First-principles data

crystal, symmetry, system, method, remark, result
adsorbate-free TiC(100), -, "etch step ClF3(g) → ClF (on 1 Ti) + 2 F (each on 1 Ti) (ClF3 breaking its Cl-F bond), surface area of 1.21 nm² per cell", r2SCAN+rVV10, not checked against measurements, reaction energy (from the separated reactants to the product) -5.34 eV
first transition state for Ge-Si bond cleavage by F⁻ in the SiGe cluster model Ge(SiH3)(OH)2-SiH3 in water, -, "2 further explicit waters, etchant at 1 mol/L, associative path; at this point: Ge-F forms", ωB97M-V/SMD//B3LYP-D4, -, Ge-Si Wiberg bond order (bond to the leaving group) 0.95; intrinsic atomic orbital charge on the central Ge 0.86 e; intrinsic atomic orbital charge on the leaving Si 0.43 e; Ge-F Wiberg bond order (forming bond) 0.14
C-for-Se substitution in a freestanding 2H-phase MoSe2 monolayer, -, -, DFT-HSE06, "such sites, shapes and spins missed their lab check", "net spin moment (charge -1) 1 μB; distance from the C atom to its nearest neighbour, Mo (charge -1) 2.02 Å; Bader charge of the C atom (charge -1) -0.98 e; net spin moment (charge -2) 0.0 μB; distance from the C atom to its nearest neighbour, Mo (charge -2) 1.99 Å; Bader charge of the C atom (charge -2) -1.04 e"
Cu segregated at the Σ3 (112)[1-10] symmetric tilt grain boundary in fcc Ir, -, area per solute atom of 0.72 nm², DFT-PBEsol, only its sign in r2SCAN was checked against measurements, Rice-Wang change in the work of separation per solute atom (negative if embrittling) (solute at its most stable site on either fracture surface) -0.76 eV
ZrBr2 adsorbed on Si-terminated ZrSi2(021) (axes c < a < b), -, -, rev-vdW-DF2, -, shortest bond from adsorbate Zr to surface Si 2.63 Å; shortest bond from adsorbate Zr to surface Zr 3.37 Å; shortest bond from adsorbate Br to surface Zr 2.96 Å; longest Zr-Br bond length within the adsorbate 2.62 Å
"I adsorbed on clean Cu(111), coverage 1.5 nm⁻²", -, surface area of 0.66 nm² per cell, r2SCAN+rVV10, from a provisional projection, mean ICOHP of the intact back bonds to Cu before the modification (surface Cu bonded to 1 I of the added atoms) -0.86 eV; mean ICOHP of the intact back bonds to Cu after the modification (surface Cu bonded to 1 I of the added atoms) -0.82 eV
CH3O adsorbed on Si-terminated C49-TiSi2(021) (axes a < c < b), -, -, rev-vdW-DF2, -, net Bader charge on the adsorbate -0.80 e; work function change on adsorption (one adsorbate per 1.36 nm²) -0.43 eV; highest harmonic wavenumber of the adsorbate 3032 cm-1
gaseous BeF2, -, name: beryllium difluoride, B2GP-PLYP-D3(BJ)//ωB97X-D3(BJ), not checked against measurements; the ion is at best metastable, adiabatic electron affinity -0.08 eV; anion vertical detachment energy 0.54 eV
3C-SiC, F-43m, "Zr on Si's site, neutral", PBEsol (partly with r2SCAN force constants) + T-matrix, "not checked against measurements; from a small supercell, whose images affect the defect strongly", resonant phonon-scattering frequency 4.4 THz
amorphous HfO2 with 6.7 OH per nm², -, "reaction O-H* + MoCl5 → O-MoCl4* + HCl at a full inhibitor layer of aniline (bound by aniline + OH* → C6H6N* + H2O; 4.2 per nm²), less one molecule per cell,, 1.19 nm² cell, gas at 10 Pa", transition-state theory on HSE06-D3(BJ)//r2SCAN+rVV10, not checked against measurements; one patch of a glass that a learned potential made; with estimated vibrations, Arrhenius activation energy of the reaction from the adsorbed state (400 °C) 0.74 eV; log10 of the rate constant of the reaction from the adsorbed state in s⁻¹ (400 °C) 8.0; log10 of the reaction probability per collision (400 °C) 0.0
interstitial hydrogen in an a-HfO2 stack contacted on both sides by TaN(001) electrodes, -, "at interface 1, 2.1 Å away from the last atomic plane of the electrode, 8.0×10¹³ cm⁻²", DFT-HSE06, one site in one model; another form of the defect shifts it differently; only its sign was checked against measurements, shift of the electron barrier (positive if the effective work function rises) 0.11 eV
dissociative electron capture by WF2(OH) in the gas phase giving WF2 + OH⁻, -, -, PBE0-D3(BJ)//ωB97X-D3(BJ), not checked against measurements; a ground state's spin is unsure, thermochemical threshold energy at 0 K 2.94 eV
wurtzite AlN, P63mc, "H on N's site, charge -1, 1 unpaired electron, H relaxed off the site, like an interstitial beside a vacancy", DFT-PBEsol, "from a small supercell, whose images affect the defect strongly", on-site force constant of H (softest direction) 3.2 eV/Å²; on-site force constant of H (intermediate direction) 4.0 eV/Å²; on-site force constant of H (stiffest direction) 7.7 eV/Å²
the reaction CHCCHC* → 2 CHC* on Ru(0001) precovered with 3.9 O per nm², -, 1.02 nm² cell, harmonic transition-state theory on r2SCAN+rVV10//rev-vdW-DF2, "the same calculation in rev-vdW-DF2 missed its lab check on clean surfaces' barriers; the layer rearranges into a higher form than its reference, and a lower one may exist", "log10 of the forward rate constant in s⁻¹ (200 °C) -2.4; log10 of the forward rate constant in s⁻¹ (300 °C) 0.4; log10 of the forward rate constant in s⁻¹ (400 °C) 2.4; log10 of the backward rate constant in s⁻¹ (300 °C, per site at unit coverages) 2.9"
V_N near the Si3N4/Al0.25Ga0.75N interface on the polar faces of Al0.25Ga0.75N, -, "5.0 Å into the amorphous Si3N4 from interface 1, the metal face, (0001), of Al0.25Ga0.75N against Si3N4, total charge +2, reaction: H in the N vacancy → the vacancy + H on a nearby anion", DFT-r2SCAN, one path at one site in one model; may include a change elsewhere in the stack; only H's modes are counted; not checked against measurements, zero-point correction to the forward barrier (with hydrogen) -0.084 eV; zero-point correction to the forward barrier (with deuterium) -0.060 eV; zero-point correction to the reverse barrier (with hydrogen) -0.169 eV; zero-point correction to the reverse barrier (with deuterium) -0.119 eV; zero-point correction to the reaction energy (with hydrogen) 0.084 eV; zero-point correction to the reaction energy (with deuterium) 0.060 eV
a-Ga-Zn-O (cation ratio Ga:Zn = 1:5), -, "Zn atom (bonded to 4 O; 3.13 Å from the defect) at interstitial H (charge -1; as a hydroxyl; nearest metals Zn at 2.3 Å, Zn at 2.4 Å, Ga at 2.5 Å, Zn at 2.5 Å and Zn at 2.6 Å)", HSE06 on r2SCAN geometries, "such values missed their lab check; a learned potential made the glass; it may ionize in a larger cell; metals trap two of the electrons, and in HSE06 such forms are almost never as stable as charge +1; includes a lasting rearrangement of the glass", quadrupole coupling C_Q of ⁶⁷Zn 18.9 MHz
otherwise H-terminated Si(001)-(2×1), -, "reaction H2S(g) → SH* + H* (dissociative adsorption) at the two atoms of one dimer (bare Si and bare Si), A = 2.36 nm² per surface cell", HSE06-D3(BJ)//r2SCAN+rVV10 with a CCSD(T) cluster correction, r2SCAN+rVV10 missed its lab check on barriers, activation barrier (from the adsorbed state) 0.16 eV; transition-state energy (relative to the separated reactants) -0.49 eV; reverse barrier (from an intermediate) 2.22 eV
pristine W(110), -, "methoxo(methyl)bis(methylcyclopentadienyl)hafnium adsorbed on a full inhibitor layer of ethanol (bound by EtOH → C2H5O* + ½ H2; 6.7 per nm²), less one molecule per cell,, in-plane cell area 1.48 nm², pressure of the gas 10 Pa", transition-state theory on optB88-vdW//r2SCAN+rVV10, not checked against measurements; the reference layer relaxed to a lower form; with estimated vibrations, "log10 of the equilibrium fractional coverage by the intact molecule, ignoring reactions (250 °C) -7.6"
"SiN:H (amorphous, H content 20 at.%, model Si44N62H26)", -, "reaction Si-H + CH3OH → Si-OCH3 + H2 of one molecule with one Si-H bond, one 1.47 Å bond chosen for a low-energy saddle point, first coordination shell 1 H + 3 N around the attacked Si and 1 Si around the leaving H", PBE0-D3(BJ) on r2SCAN+rVV10 geometries, the same calculation in r2SCAN+rVV10 missed its lab check on reaction energies; the glass is a bond-switching model, "reaction energy (from the free gas and the empty glass, with the by-product removed to the gas, negative if favourable) -0.84 eV"
F segregated to the coincidence interface between Mo(110) and TiN(001), -, "Γ = 1/0.84 atoms/nm², 12:10 interface supercell, twisted by 26.2°, TiN lattice strained -1.9% and -4.1%", DFT-r2SCAN, "not checked against measurements; an idealized interface, with no sites tried inside the TiN; the fracture surfaces are metastable", free-surface segregation energy from a substitutional site in bulk Mo (negative if bound) (solute on the TiN fracture surface) -5.74 eV
amorphous In-Ga-Zn oxide (In:Ga:Zn = 2:1:1), -, "Zn atom (bonded to 5 O; 3.49 Å from the defect) at interstitial H (charge -1; as H on metal; nearest metals In at 1.8 Å, Ga at 2.6 Å, Zn at 2.7 Å, Zn at 2.7 Å and In at 2.7 Å)", DFT-r2SCAN, "not checked against measurements; a learned potential made the glass; usually not the lowest form at this charge; includes a lasting rearrangement of the glass; without the cell's charged background, about 0.2 eV higher per unit of positive charge; with the core hole its sign may differ", initial-state Zn 1s binding-energy shift (relative to its element's mean in the defect-free film) -0.03 eV; initial-state Zn 1s binding-energy shift (relative to the same atom without the defect) 0.04 eV
pair of neutral He and Si atoms in vacuum, -, lowest electronic state identified, scalar-relativistic r2SCAN, -, highest occupied orbital energy (0.6 Å apart) -5.81 eV; highest occupied orbital energy (0.7 Å apart) -5.70 eV; highest occupied orbital energy (0.8 Å apart) -5.61 eV; highest occupied orbital energy (0.9 Å apart) -5.51 eV; highest occupied orbital energy (1 Å apart) -5.41 eV; highest occupied orbital energy (1.1 Å apart) -5.29 eV
an isolated pair of neutral Ti and Rb atoms, -, "lowest electronic state found, spin-unrestricted", scalar-relativistic r2SCAN, -, expectation value of S² (2 Å apart) 3.79; expectation value of S² (2.2 Å apart) 3.80; expectation value of S² (2.4 Å apart) 3.81; expectation value of S² (2.6 Å apart) 3.82; expectation value of S² (2.8 Å apart) 3.83
Al(111) with 3.6 I/nm² on the terrace, -, "etch step *AlI2 + *I → AlI3(g) (the Al is an adatom, and takes I from the terrace), surface area of 1.10 nm² per cell", r2SCAN+rVV10, not checked against measurements, desorption energy of the gaseous product 1.82 eV
clean (100) surface of TiN, -, "reaction Ru(chd)(CO)3 → C9H7O3Ru* + H* (by C-H scission, on the surface's metal atoms; Ru(chd)(CO)3 = tricarbonyl(1,3-cyclohexadiene)ruthenium) at a full inhibitor layer of butanal (bound by butanal → C4H7O* + ½ H2; 5.6 per nm²), less one molecule per cell,, in-plane cell area 1.78 nm², pressure of the gas 10 Pa", transition-state theory on rev-vdW-DF2//r2SCAN+rVV10, "not checked against measurements; a product has no bond to the surface, and might desorb; assumes that the H is carried off; its electronic state is in doubt; with estimated vibrations", "log10 of the net rate per site in s⁻¹, ignoring competing reactions (150 °C) -23.5; log10 of the net rate per site in s⁻¹, ignoring competing reactions (250 °C) -19.3; log10 of the net rate per site in s⁻¹, ignoring competing reactions (350 °C) -16.5"
surface reaction NH3(ad) → NH2(ad) + H(ad) on ethylbenzene-modified Mo(110) (1.7 molecules nm⁻²), -, "1.75 nm² cell, PhEt: ethylbenzene", rev-vdW-DF2, this method missed its lab check on clean surfaces' barriers; the search may have missed a lower arrangement of the layer, activation barrier from the adsorbed reactant 0.68 eV; reverse activation barrier from the separately adsorbed products 1.65 eV
gas-phase dissociative electron attachment e⁻ + triaz → (CH3)2CHNN⁻ (as loosely held pieces) + NiPr, -, "parent molecule: the neutral radical of the 1,3-diisopropyltriazenido ligand", B2GP-PLYP-D3(BJ)//ωB97X-D3(BJ), not checked against measurements, thermochemical threshold energy at 0 K 0.83 eV
non-crystalline In–Ga–Zn oxide with [In]:[Ga]:[Zn] = 4:2:3, -, "O atom (bonded to 2 In and 1 Ga at 1.83 to 2.17 Å), sample 1, generated by quenching, no defect introduced", LAK on r2SCAN geometries, such values missed their lab check; a learned potential made the glass, quadrupole coupling C_Q of ¹⁷O 4.30 MHz
gaseous SnMe(CF3)⁻, -, "doublet, anion of: methyl(trifluoromethyl)tin", ωB97X-D3(BJ), -, shortest Sn-C distance (center to ligand) 2.225 Å; longest Sn-C distance (center to ligand) 2.299 Å; C-Sn-C angle 89 degrees
substitutional C on an O site with added F near the amorphous Al2O3/amorphous InGaZnO4 interface, -, 2.8 Å from interface 1 on the amorphous InGaZnO4 side, DFT-r2SCAN, one site in one model; shallow levels aren't counted; includes a wider rearrangement of the stack, stable charge with the Fermi level at the VBM of amorphous InGaZnO4 4 e; stable charge with the Fermi level at the CBM of amorphous InGaZnO4 3 e
gas-phase ligand exchange Pt(CH3)2(cod) + SiH2Cl2 → Pt(CH3)(cod)Cl + SiH2ClCH3, -, "cod: 1,5-cyclooctadiene", PBE0-D3(BJ)//ωB97X-D3(BJ), "not checked against measurements; part of the path wasn't followed, so the barrier may be higher", "activation enthalpy at 298 K (from separated reactants, singlet path) 106.6 kJ/mol"
a-In-Ga-O (cation ratio In:Ga = 1:1), -, "O atom (bonded to 4 In; 3.06 Å from the defect) at an O vacancy (charge 0; the missing O was bonded to 1 In and 2 Ga; nearest metals Ga at 1.6 Å, In at 1.6 Å, Ga at 2.7 Å, Ga at 3.0 Å and In at 3.2 Å)", LAK on r2SCAN geometries, such values missed their lab check; a learned potential made the glass, quadrupole coupling C_Q of ¹⁷O 1.37 MHz